Computed values

## cubic Rb$_2$O(111) deposited on rhombohedral RhF$_3$(0001)
r2SCAN+rVV10 with HSE06 band edges results
valence offset (film less substrate): 1.87 eV
conduction offset (film less substrate): 1.41 eV

## orthorhombic YFeO$_3$(001) deposited on cubic SrTiO$_3$(110)
r2SCAN+rVV10 with HSE06 band edges results
valence offset (film less substrate): 0.677 eV
conduction offset (film less substrate): 0.972 eV

## P-3m1 La2O2Se(01-11) on I4/mmm Sr2TiO4(001)
r2SCAN+rVV10 with HSE06 band edges results
valence offset (film less substrate): 1.07 eV
conduction offset (film less substrate): 0.795 eV

## P63mc CdSe(11-20) on Pnna GeAsSe(001)
r2SCAN+rVV10 with HSE06 band edges results
valence offset (film less substrate): -0.0266 eV
conduction offset (film less substrate): -0.847 eV